First-principles data

formula, space group, system, theory, remark, result
gaseous Rh(allyl)(CO)3, -, name: (allyl)tricarbonylrhodium, r2SCAN-D4//ωB97X-D3(BJ), not checked against measurements, vertical IP 8.08 eV; adiabatic ionization energy 7.59 eV; AEA (anion rearranges) 1.04 eV; E(neutral) − E(anion) at the rearranged anion geometry 1.77 eV
IrSi (iridium monosilicide), Pnma, interstitial hydrogen (H_i) diffusion, r²SCAN, not checked against measurements, 3D migration energy barrier Em without zero-point correction 0.48 eV; zero-point-corrected energy barrier to three-dimensional migration 0.50 eV
tetragonal PbTiO3(001) thin film (space group P4mm) with palladium (001) top and bottom electrodes shorted together, -, "16 cation planes thick, ending in TiO2 below and PbO above, fcc Pd strained to fit the film, abrupt single-domain model, polarized away from the top interface", PBEsol on r2SCAN+rVV10 geometries, "not checked against measurements; carriers spilled into the film in r2SCAN+rVV10, so barriers and fields reflect a pinned band edge, not the interface", Ez in the film (+z along the out-of-plane polarization) -4.4 MV/cm
the reaction CCHCHC* → 2 CHC* on Ru(10-15), -, -, harmonic transition-state theory on optB88-vdW//rev-vdW-DF2, the same calculation in rev-vdW-DF2 missed its lab check on barriers, "log10 kf(200 °C) in s⁻¹ 5.0; log10 kf(300 °C) in s⁻¹ 6.4; log10 kf(400 °C) in s⁻¹ 7.5; log10 kb (s⁻¹ per site, unit coverages) at 300 °C 0.2"
a-Al2O3/a-InGa3Zn2O8 interface with a nearby oxygen vacancy, -, "2.3 Å into the amorphous InGa3Zn2O8 from interface 2, total charge +1, reaction: H in the O vacancy → the vacancy + H on a nearby anion", r²SCAN, one path at one site in one model; the products have a lower arrangement; not checked against measurements, reverse activation energy 0.74 eV; reaction energy ΔEr (EFS − EIS) 0.49 eV
monoclinic hafnium dioxide, P21/c, "aluminum incorporated on the hafnium sublattice (AlHf), 1×10²⁰ cm⁻³ of defects in the -1 charge state, neglecting phonon-carrier scattering", r2SCAN + T-matrix and Boltzmann transport, this method missed its lab check on dopants that give free carriers; the defect's scattering is probably a little low; the host's anharmonic force constants fit less well than usual, mean phonon-defect scattering rate at 1.5 THz (force-constant perturbation only) 4.0 ns⁻¹; mean phonon-defect scattering rate at 2 THz (force-constant perturbation only) 28 ns⁻¹; mean phonon-defect scattering rate at 3 THz (force-constant perturbation only) 85 ns⁻¹; mean phonon-defect scattering rate at 4 THz (force-constant perturbation only) 66 ns⁻¹; mean phonon-defect scattering rate at 6 THz (force-constant perturbation only) 69 ns⁻¹; mean phonon-defect scattering rate at 8 THz (force-constant perturbation only) 87 ns⁻¹
Mn substitution for Al at the coincidence-lattice interface between Al3Sc(111) and O-terminated α-quartz SiO2(0001), -, "one solute per 0.87 nm² of interface, lattice-matched at 3:4 surface cells with a 30° twist, mismatch strain of 1.7% and 1.7% taken up by SiO2", RPBE, "not checked against measurements; an idealized interface, with no sites tried inside the SiO2; the partner has distorted; a lower structure may exist", "minimum segregation energy over all sites, relative to a substitutional site in bulk Al3Sc (negative if bound) -0.14 eV"
CoAl (cobalt monoaluminide), Pm-3m, "freestanding 2.96 nm (100) film, thickness 21 atomic layers, two Al-terminated surfaces, T = 300 K, I ∥ [011]", RPBE on rescaled PBEsol geometries, not checked against measurements, Sharvin conductance per unit width with EF shifted by -0.2 eV 15.2 G₀/nm; Sharvin conductance per unit width with EF shifted by -0.1 eV 15.7 G₀/nm; Sharvin conductance per unit width with EF shifted by +0.1 eV 22.0 G₀/nm; Sharvin conductance per unit width with EF shifted by +0.2 eV 31.9 G₀/nm
ordered In0.125Al0.875N, Cm, "silicon incorporated on the indium sublattice (SiIn), alloy with ordered site occupancies", r2SCAN with HSE06 band edges, this method missed its lab check, highest thermodynamically stable charge state 1 e; lower end of the stable charge-state range 0.00 e
alpha-AlF3, R-3c, "Y on Al's site, with the pure elements as reservoirs", rev-vdW-DF2 with HSE06 band edges, not converged with the cell's size; not checked against measurements, formation energy ΔEf with the Fermi level at the center of the bandgap -1.04 eV; favoured charge state with the Fermi energy at the middle of the band gap 0.00 e
fluorite-type cobalt disilicide, Fm-3m, phosphorus incorporated on the cobalt sublattice (PCo), r²SCAN, not checked against measurements, "relaxation volume 6.5 Å3; dE_f/dε for biaxial strain in the (001) plane, tension positive -64 meV/%; strain coefficient of the formation energy for uniaxial stress along [100], tension positive -20 meV/%"
saddle point for the gas-phase MoO2F2 + N2H4 → MoO(NH2NH)(OH)F2 addition, -, singlet reaction channel, ωB97X-D3(BJ), -, distance between the H and N atoms of the bond being broken 1.34 Å; bond order (Mayer) of the H–N bond undergoing cleavage 0.37; r_Mo–N (forming bond) 2.14 Å; forming-bond Mo-N Mayer BO 0.93; r_H–O (forming bond) 1.17 Å; forming-bond H-O Mayer BO 0.55